| crystal | symmetry | method | result |
|---|---|---|---|
| YFe2Si2 | I4/mmm | DFT (r2SCAN) | imaginary dielectric function ε2 (interband only) at 0.5 eV 40; imaginary dielectric function ε2 (interband only) at 0.75 eV 31; imaginary dielectric function ε2 (interband only) at 1 eV 25; imaginary dielectric function ε2 (interband only) at 1.25 eV 22; imaginary dielectric function ε2 (interband only) at 1.5 eV 20; imaginary dielectric function ε2 (interband only) at 2 eV 15 |
| ordered VW0.5Mo0.5 | P4/mmm | DFT (r2SCAN) | imaginary dielectric function ε2 (interband only) at 3 eV 21; imaginary dielectric function ε2 (interband only) at 5 eV 19 |
| Ir3Ga7 | Im-3m | DFT (r2SCAN) | imaginary dielectric function ε2 (interband only) at 3 eV 11; imaginary dielectric function ε2 (interband only) at 5 eV 10 |
| Ca4LaSe5 | I4/mmm | r2SCAN+rVV10 | imaginary dielectric function ε2 (interband only) at 3 eV 0.25; imaginary dielectric function ε2 (interband only) at 5 eV 6.7 |
| TaMoN | P4/nmm | DFT (r2SCAN) | imaginary dielectric function ε2 (interband only) at 3 eV 16; imaginary dielectric function ε2 (interband only) at 5 eV 16 |
| Zn7Ga3 | P-1 | DFT (r2SCAN) | imaginary dielectric function ε2 (interband only) at 3 eV 15; imaginary dielectric function ε2 (interband only) at 5 eV 2.2 |
| NbPd2Te3 | P2_1/m | r2SCAN+rVV10 | imaginary dielectric function ε2 (interband only) at 0.5 eV 25; imaginary dielectric function ε2 (interband only) at 0.75 eV 13; imaginary dielectric function ε2 (interband only) at 1 eV 15; imaginary dielectric function ε2 (interband only) at 1.25 eV 15; imaginary dielectric function ε2 (interband only) at 1.5 eV 13; imaginary dielectric function ε2 (interband only) at 2 eV 15 |
| Ca2AgGa | Amm2 | DFT (r2SCAN) | imaginary dielectric function ε2 (interband only) at 3 eV 5.2; imaginary dielectric function ε2 (interband only) at 5 eV 3.4 |
| ScRuAs | P-62m | DFT (r2SCAN) | imaginary dielectric function ε2 (interband only) at 3 eV 20; imaginary dielectric function ε2 (interband only) at 5 eV 7.7 |
| Hf2Pd2Ag2InAl | P-4m2 | DFT (r2SCAN) | imaginary dielectric function ε2 (interband only) at 0.5 eV 23; imaginary dielectric function ε2 (interband only) at 0.75 eV 21; imaginary dielectric function ε2 (interband only) at 1 eV 27; imaginary dielectric function ε2 (interband only) at 1.25 eV 30; imaginary dielectric function ε2 (interband only) at 1.5 eV 24; imaginary dielectric function ε2 (interband only) at 2 eV 13 |
| ScW2Mo3 | P4/mmm | DFT (r2SCAN) | imaginary dielectric function ε2 (interband only) at 0.5 eV 66; imaginary dielectric function ε2 (interband only) at 0.75 eV 45; imaginary dielectric function ε2 (interband only) at 1 eV 68; imaginary dielectric function ε2 (interband only) at 1.25 eV 45; imaginary dielectric function ε2 (interband only) at 1.5 eV 37; imaginary dielectric function ε2 (interband only) at 2 eV 30 |
| Ba3PdAu | Amm2 | DFT (r2SCAN) | imaginary dielectric function ε2 (interband only) at 3 eV 5.5; imaginary dielectric function ε2 (interband only) at 5 eV 4.0 |
| HfPtGa2 | Cmcm | DFT (r2SCAN) | imaginary dielectric function ε2 (interband only) at 3 eV 17; imaginary dielectric function ε2 (interband only) at 5 eV 12 |
| LaZn2 | P-62m | DFT (r2SCAN) | imaginary dielectric function ε2 (interband only) at 3 eV 9.5; imaginary dielectric function ε2 (interband only) at 5 eV 6.6 |
| Mg2Ni3In2 | R-3m | DFT (r2SCAN) | imaginary dielectric function ε2 (interband only) at 3 eV 15; imaginary dielectric function ε2 (interband only) at 5 eV 6.7 |
| Pd8AgGa2 | C2/m | DFT (r2SCAN) | imaginary dielectric function ε2 (interband only) at 3 eV 10; imaginary dielectric function ε2 (interband only) at 5 eV 5.4 |
| Ti2Ir3Ga2 | R-3m | DFT (r2SCAN) | imaginary dielectric function ε2 (interband only) at 0.5 eV 19; imaginary dielectric function ε2 (interband only) at 0.75 eV 22; imaginary dielectric function ε2 (interband only) at 1 eV 22; imaginary dielectric function ε2 (interband only) at 1.25 eV 17; imaginary dielectric function ε2 (interband only) at 1.5 eV 17; imaginary dielectric function ε2 (interband only) at 2 eV 18 |
| Sc8Ru2Ag | Imm2 | DFT (r2SCAN) | imaginary dielectric function ε2 (interband only) at 0.5 eV 49; imaginary dielectric function ε2 (interband only) at 0.75 eV 25; imaginary dielectric function ε2 (interband only) at 1 eV 20; imaginary dielectric function ε2 (interband only) at 1.25 eV 25; imaginary dielectric function ε2 (interband only) at 1.5 eV 27; imaginary dielectric function ε2 (interband only) at 2 eV 19 |
| CeNi3 | P6_3/mmc | DFT (r2SCAN) | imaginary dielectric function ε2 (interband only) at 3 eV 19; imaginary dielectric function ε2 (interband only) at 5 eV 7.8 |
| Nb3Rh3Pd2 | Pmmm | DFT (r2SCAN) | imaginary dielectric function ε2 (interband only) at 0.5 eV 93; imaginary dielectric function ε2 (interband only) at 0.75 eV 63; imaginary dielectric function ε2 (interband only) at 1 eV 46; imaginary dielectric function ε2 (interband only) at 1.25 eV 52; imaginary dielectric function ε2 (interband only) at 1.5 eV 50; imaginary dielectric function ε2 (interband only) at 2 eV 38 |
| Pd2AgZn2 | P4/mbm | DFT (r2SCAN) | imaginary dielectric function ε2 (interband only) at 0.5 eV 66; imaginary dielectric function ε2 (interband only) at 0.75 eV 35; imaginary dielectric function ε2 (interband only) at 1 eV 21; imaginary dielectric function ε2 (interband only) at 1.25 eV 14; imaginary dielectric function ε2 (interband only) at 1.5 eV 11; imaginary dielectric function ε2 (interband only) at 2 eV 9.7 |
| BaLaAg2 | Pmn21 | DFT (r2SCAN) | imaginary dielectric function ε2 (interband only) at 3 eV 7.9; imaginary dielectric function ε2 (interband only) at 5 eV 4.4 |
| Mg5Ga3 | Fmmm | DFT (r2SCAN) | imaginary dielectric function ε2 (interband only) at 3 eV 8.7; imaginary dielectric function ε2 (interband only) at 5 eV 1.5 |
| Y3Rh2IrIn3 | P-62m | DFT (r2SCAN) | imaginary dielectric function ε2 (interband only) at 3 eV 14; imaginary dielectric function ε2 (interband only) at 5 eV 7.9 |
| Hf3Zr4Co2 | C2/m | DFT (r2SCAN) | imaginary dielectric function ε2 (interband only) at 0.5 eV 90; imaginary dielectric function ε2 (interband only) at 0.75 eV 55; imaginary dielectric function ε2 (interband only) at 1 eV 36; imaginary dielectric function ε2 (interband only) at 1.25 eV 30; imaginary dielectric function ε2 (interband only) at 1.5 eV 28; imaginary dielectric function ε2 (interband only) at 2 eV 22 |
| ordered Sr1.5Ca1.5Pd2 | Amm2 | DFT (r2SCAN) | imaginary dielectric function ε2 (interband only) at 0.5 eV 60; imaginary dielectric function ε2 (interband only) at 0.75 eV 33; imaginary dielectric function ε2 (interband only) at 1 eV 33; imaginary dielectric function ε2 (interband only) at 1.25 eV 35; imaginary dielectric function ε2 (interband only) at 1.5 eV 21; imaginary dielectric function ε2 (interband only) at 2 eV 11 |
| SrCaAgZn | F-43m | DFT (r2SCAN) | imaginary dielectric function ε2 (interband only) at 0.5 eV 57; imaginary dielectric function ε2 (interband only) at 0.75 eV 13; imaginary dielectric function ε2 (interband only) at 1 eV 6.0; imaginary dielectric function ε2 (interband only) at 1.25 eV 4.2; imaginary dielectric function ε2 (interband only) at 1.5 eV 3.6; imaginary dielectric function ε2 (interband only) at 2 eV 4.0 |
| La2Cu4ZnSi3 | P-4m2 | DFT (r2SCAN) | imaginary dielectric function ε2 (interband only) at 3 eV 12; imaginary dielectric function ε2 (interband only) at 5 eV 9.3 |
| Y2Co3Ru | P6_3/mmc | DFT (r2SCAN) | imaginary dielectric function ε2 (interband only) at 3 eV 18; imaginary dielectric function ε2 (interband only) at 5 eV 6.8 |
| Sr3Ga4Sn4 | Immm | DFT (r2SCAN) | imaginary dielectric function ε2 (interband only) at 3 eV 16; imaginary dielectric function ε2 (interband only) at 5 eV 5.8 |
| Au6InSn | P4/mmm | DFT (r2SCAN) | imaginary dielectric function ε2 (interband only) at 0.5 eV 117; imaginary dielectric function ε2 (interband only) at 0.75 eV 68; imaginary dielectric function ε2 (interband only) at 1 eV 34; imaginary dielectric function ε2 (interband only) at 1.25 eV 23; imaginary dielectric function ε2 (interband only) at 1.5 eV 20; imaginary dielectric function ε2 (interband only) at 2 eV 9.2 |
| Sc2Pd6Pt | Fmmm | DFT (r2SCAN) | imaginary dielectric function ε2 (interband only) at 0.5 eV 43; imaginary dielectric function ε2 (interband only) at 0.75 eV 36; imaginary dielectric function ε2 (interband only) at 1 eV 22; imaginary dielectric function ε2 (interband only) at 1.25 eV 18; imaginary dielectric function ε2 (interband only) at 1.5 eV 24; imaginary dielectric function ε2 (interband only) at 2 eV 24 |